At the HSEsol level, CoAuAg2 (space group R3m) (on the lattice of PtAuAg2) shows a density of states within about 0.2 eV of the Fermi level of 0.275 states/eV per atom, a spin polarisation near the Fermi level of -16.38 % and a largest spin moment on one atom of 1.988 μB.

At the DFT (r2SCAN) level, Sr2Ir2AlSi (space group P4mm) (-4.5% biaxial (001) strain at constant perpendicular cell length) shows a density of states within about 0.2 eV of the Fermi level of 0.590 states/eV per atom, an energy relative to the unstrained cell of 69.26 meV/atom and a mean in-plane stress, positive in tension of -11.10 GPa.

According to HSE12s, Ti4RuAlC2 (space group P-6m2) (cell parameters taken from Zr4RuAlC2) (remark: doubtful: this method may have relaxed the cell to another structure than the given one) has a density of states within about 0.2 eV of the Fermi level of 0.495 states/eV per atom.

According to WC, TiTa3C2P2 (space group P3m1) has a density of states within about 0.2 eV of the Fermi level of 0.263 states/eV per atom.

According to r²SCAN+D3(BJ), CaGa4 (space group I4/mmm) has a density of states within about 0.2 eV of the Fermi level of 0.175 states/eV per atom.

According to BEEF-vdW, Ti4CdAg (space group P4/mmm) has a density of states within about 0.2 eV of the Fermi level of 0.803 states/eV per atom.

According to vdW-DF-cx, Ti5Al (space group Cmmm) has a density of states within about 0.2 eV of the Fermi level of 1.271 states/eV per atom.

According to hybrid DFT (HSE06), B11 TiAu (uniaxially strained by +2.4% along [001]) has a density of states within about 0.2 eV of the Fermi level of 0.385 states/eV per atom, a mean Fermi velocity of 5.782 10⁵ m/s, an energy relative to the unstrained cell of 3.249 meV/atom and a uniaxial stress, positive in tension of 2.340 GPa.